Calculated properties

NiIn₃ (space group P6₃/mmc, hexagonal) was studied in DFT (r2SCAN) (remark: doubtful: it includes the strain energy of another functional's geometry), where its total energy with respect to the Immm structure equals 140.1 meV/atom.

Within DFT (PBE), B2 InBi (remark: doubtful: it includes the strain energy of another functional's geometry) is found to have a total energy with respect to the Immm structure of 35.26 meV/atom.

LiC (space group P6̄m2, hexagonal) was studied in PBEsol+D3(BJ) (remark: doubtful: it includes the strain energy of another functional's geometry), where its total energy with respect to the Immm structure equals 1422 meV/atom.